{"formula": "SiO* ⟶ O* + Si* dissociation on the Si-terminated (110) facet of Mo₃Si", "xc": "harmonic transition-state theory on optB88-vdW//rev-vdW-DF2", "remark": "the same calculation in rev-vdW-DF2 missed its lab check on barriers", "log10 of the forward rate constant in s⁻¹ at 200 °C": 4.9, "log10 of the forward rate constant in s⁻¹ at 300 °C": 6.3, "log10 of the forward rate constant in s⁻¹ at 400 °C": 7.2, "log10(k_rev/s⁻¹) at 300 °C, per site at unit coverages": 7.6, "base-10 logarithm of the reactive sticking coefficient at 300 °C": 0.0}
{"formula": "α-As₂Te₃", "sg": "C2/m, monoclinic", "case": "O in an interstitial position", "xc": "r2SCAN+rVV10", "remark": "this charge state isn't settled", "shortest O–As bond length, q = 0 [angstrom]": 1.75, "shortest O–As bond length, q = -1 [angstrom]": 1.69}
{"formula": "monoclinic Ni₃Te₂", "sg": "P2₁/m, monoclinic", "case": "r2SCAN cell and atomic positions, with c > a > b", "xc": "r2SCAN + Boltzmann transport with a constant mean free path", "remark": "this method missed its lab check; a component's sign depends on the scattering that is assumed; the bands' parts of the mean Hall coefficient nearly cancel, so unequal scattering could change even its sign", "orientationally averaged weak-field ordinary Hall coefficient at 295 K [×10⁻¹⁰ m³/C]": 1.02}
{"formula": "Ru2Si", "sg": "Pnma", "case": "0.2 at.% excess Ru", "xc": "PBEsol + dilute-defect thermodynamics", "remark": "the same calculation in r2SCAN missed its lab check on diffusion in compounds; a lower path may exist", "effective activation energy for diffusion along c via the Ru antisite-vacancy pair at 300 °C (formation + migration) [eV]": 5.44, "effective activation energy for diffusion along c via the Si antisite-vacancy pair at 300 °C (formation + migration) [eV]": 5.46, "Q_eff for c-axis diffusion via divacancies at 300 °C, E_f + E_m [eV]": 5.47, "effective activation energy of Si interstitial diffusion along the c axis at 300 °C (formation + migration) [eV]": 4.72}
{"formula": "V_O in low-density a-InGaZnO₄ (4.75 g/cm³)", "case": "N = 168 atoms, sample 3", "xc": "HSE06 (relaxed in HSE06) + transition-state theory with r2SCAN prefactors", "remark": "a learned potential made the glass; not checked against measurements", "Arrhenius activation energy of the defect diffusivity (q = +2, 100–400 °C) [eV]": 1.62, "log10 of the Arrhenius prefactor of the diffusivity in cm²/s for charge +2 between 100 and 400 °C": 0.2}
{"formula": "gaseous iPrCp", "case": "name: isopropylcyclopentadienyl radical", "xc": "binary-encounter-Bethe (BEB) theory on Hartree-Fock orbitals with an ωB97M-V threshold", "remark": "not checked against measurements; its ionization threshold is unsure", "electron collisional ionisation rate coefficient in a Maxwellian plasma with kT_e = 2 eV [m³/s]": 6.3e-16, "electron collisional ionisation rate coefficient in a Maxwellian plasma with kT_e = 3 eV [m³/s]": 4.2e-15, "electron collisional ionisation rate coefficient in a Maxwellian plasma with kT_e = 5 eV [m³/s]": 2.5e-14, "electron collisional ionisation rate coefficient in a Maxwellian plasma with kT_e = 10 eV [m³/s]": 1.2e-13}
{"formula": "cubic TiN", "sg": "Fm3̄m, cubic", "case": "unsupported 0.64-nm-thick nanosheet with (100) faces, made, thickness: 3 atomic layers, adsorbate: F (ordered, top side only), coverage: 5.6 atoms/nm²", "xc": "r2SCAN meta-GGA", "relaxed d_1,2 (top layer = 1) [angstrom]": 2.129, "relaxed d_2,3 (top layer = 1) [angstrom]": 2.099}
{"formula": "Si-H bond cleavage in Si(GeH₃)₃-H (SiGe cluster model) by aqueous HF₂⁻", "case": "3 added explicit waters, c(etchant) = 1 mol/L, along the associative path", "xc": "ωB97M-V/C-PCM//B3LYP-D4", "remark": "this method missed its lab check; the change with temperature is unreliable", "log10 k (Eyring, per bond, k in s⁻¹, 80 °C, 1 M etchant)": -2.4}